{"compound": "orthorhombic MnAgTe2", "space_group": "Ibam, no. 72", "method": "r2SCAN+rVV10", "average net Bader charge per Ag atom [e]": 0.08, "average net Bader charge per Mn atom [e]": 0.86, "average net Bader charge per Te atom [e]": -0.47}
{"compound": "Cd3TeO6", "space_group": "R-3", "method": "r2SCAN meta-GGA", "O 2p orbital occupancy per atom": 5.2, "occupied O 2p band centre relative to the VBM [eV]": -2.42}
{"compound": "monoclinic Ag5Mg2Li5", "space_group": "C2/m, no. 12", "method": "r2SCAN meta-GGA", "imaginary part of the interband dielectric function at 3 eV": 3.7, "imaginary part of the interband dielectric function at 5 eV": 2.6}
{"compound": "cubic InScBa2O6", "space_group": "Fm-3m, no. 225", "method": "r2SCAN meta-GGA", "magnetization M [μB/atom]": 0.20}
{"compound": "monoclinic C6H4Cl3CsN2O3", "space_group": "P2_1/m, no. 11", "method": "r2SCAN+rVV10", "Cs 5p orbital occupancy per atom": 6.0, "occupied Cs 5p band centre relative to the VBM [eV]": -6.95, "C 2p orbital occupancy per atom": 2.3, "occupied C 2p band centre relative to the VBM [eV]": -6.00, "O 2p orbital occupancy per atom": 4.8, "occupied O 2p band centre relative to the VBM [eV]": -3.53}
{"compound": "orthorhombic In5S5Br", "space_group": "Pmn2_1, no. 31", "method": "r2SCAN meta-GGA", "hole effective mass along [001] [m_0]": 0.60, "m_h* along a [m_0]": 0.73, "hole effective mass along b [m_0]": 1.8}
{"compound": "monoclinic Ir2Gd5", "space_group": "C2/c, no. 15", "method": "r2SCAN meta-GGA", "modulus of the Gd atomic spin moment with SO coupling [μ_B]": 7.14, "modulus of the Ir atomic spin moment with SO coupling [μ_B]": 0.16}
{"compound": "tetragonal Au3MgBa2Ge4", "space_group": "P-4m2, no. 115", "method": "r2SCAN meta-GGA", "modulus of rigidity [GPa]": 33.7, "Young's modulus [GPa]": 86.8, "negative ratio of transverse to axial strain": 0.29, "mass density [g/cm3]": 8.50, "hydrostatic bulk modulus [GPa]": 68.7, "universal anisotropy": 0.26}
{"compound": "HfNbGe", "space_group": "I4/mmm", "method": "r2SCAN meta-GGA", "Hf 5d orbital occupancy per atom": 3.0, "occupied Hf 5d band center relative to the Fermi level [eV]": -2.07, "Nb 4d orbital occupancy per atom": 4.3, "occupied Nb 4d band center relative to the Fermi level [eV]": -2.13, "Ge 4s orbital occupancy per atom": 1.2, "occupied Ge 4s band center relative to the Fermi level [eV]": -9.30}
{"compound": "triclinic C14H15ClO2S", "space_group": "P-1, no. 2", "method": "r2SCAN+rVV10", "C 2p orbital occupancy per atom": 2.8, "occupied C 2p band centre relative to the VBM [eV]": -4.87, "H 1s orbital occupancy per atom": 0.7, "occupied H 1s band centre relative to the VBM [eV]": -5.26, "O 2p orbital occupancy per atom": 4.5, "occupied O 2p band centre relative to the VBM [eV]": -3.99}
{"compound": "RbSrCuF6", "space_group": "Imma", "method": "r2SCAN meta-GGA", "magnetization M [μB/atom]": 0.00}
{"compound": "monoclinic AuAgSe4", "space_group": "P2_1/m, no. 11", "method": "r2SCAN+rVV10", "onset of interband transitions [eV]": 0.87, "solar absorptivity of the opaque material [%]": 55, "visible light transmission (VLT) through a 10 nm film [%]": 25, "bandwidth of hyperbolic dispersion [eV]": 0.00, "mean imaginary dielectric constant ε₂ due to interband transitions at wavelengths of 800 to 2500 nm": 5.0}